Calculated properties

compound, space group, case, functional, remark, density of states within about 0.4 eV of the Fermi level [states/eV per atom]
tetragonal TaIrCoAl intermetallic, P4mm, "neutral aluminum-on-tantalum antisite defect, 32-atom supercell", DFT-r2SCAN, -, 0.586
TiPdGe, P31m, "Nb substituting for Pd, 1 in 9", DFT-PBEsol, "doubtful: the average over energy may be far from the value at the Fermi level itself, and can even change the other way", 0.599
Ta3Fe, Pm-3n, -, DFT-PBEsol, -, 0.743
trigonal tungsten molybdenum chromium nitride WMo₂CrN₄, P3m1, "carbon atom occupying a nitrogen lattice site (site 5 of 8), 4.17% C substitution", DFT-HSE06, "doubtful: the average over energy may be far from the value at the Fermi level itself, and can even change the other way", 0.306
AgCu2Al, P4mm, "neutral Cu vacancy (8-fold site), 32-atom cell", BEEF-vdW, -, 0.280
RuB2, Pmmn, -, optB88-vdW, -, 0.255
Y4Ag, I4/mmm, "neutral Y vacancy (4-fold site), 25-atom cell", DFT-r2SCAN, -, 1.375
orthorhombic tantalum titanium carbide TaTi₃C₄, Cmmm, "neutral carbon-site vacancy (next to 2 Ta and 4 Ti), 32-atom supercell", DFT-HSE06, -, 0.172
monoclinic Pd₃Cu₂In intermetallic, C2/m, -, SG4, -, 0.308
cubic TaCoNiAl intermetallic, F4̄3m, -, DFT-PBEsol, -, 0.880
tetragonal calcium magnesium copper arsenide Ca₂MgCu₃As₄, P4̄m2, "gold atom occupying a copper lattice site (4-fold site), substituted fraction x = 1/12", DFT-HSE06, -, 0.090
rhombohedral Zr₃NO, R3̄, "neutral zirconium self-interstitial, 30-atom supercell", DFT (LDA), -, 0.451
orthorhombic Pd₂Au₅Zn intermetallic, Pbam, "lithium atom occupying a gold lattice site (site 2 of 3), 5% Li substitution", WC, -, 0.272
Sb2AsSe2, C2/m, -, rev-vdW-DF2, -, 0.122
Ti2Co3Ge, P63/mmc, "Al substituting for Ge, 1 in 6", r²SCAN+SOC, -, 1.051
gamma-Nb4N3, I4/mmm, -, rev-vdW-DF2, -, 0.415